## α-cristobalite SiO2(101) surface with 4.9 single silanol groups/nm², reaction In-O-H* + SiMe3(NMe2) → In-O-SiMe3* + HNMe2 (next cycle's ligand exchange; following O-H* + InMe3 → O-InMe2* + CH4 and then O-InMe2* + H2O → O-InMe(OH)* + CH4 and then O-InMe(OH)* + H2O → O-In(OH)2* + CH4; the grafted In is bonded to one O and one OH of the surface), 1.63 nm² cell
r2SCAN+rVV10 results
remark: this method missed its lab check on barriers; a higher saddle may lie on the way; a lower path may exist; the saddle covers only a later part of the step; the starting surface has a lower form
barrier height ΔE‡ referenced to the adsorbed reactant state: 0.63 eV
ΔE‡ relative to separated reactants: -0.28 eV
overall kinetic barrier (largest E_later − E_earlier over all pairs of states, counting desorption): 0.87 eV